Computed values

formula; symmetry; functional; cell length a [Å]; lattice parameter b [Å]; cell parameter along the c axis [Å]; density ρ [g/cm3]; average nearest-neighbor distance [Å]
WNbO4; Pmn2_1; DFT (r2SCAN); 2.779; 9.946; 4.965; 8.246; 1.985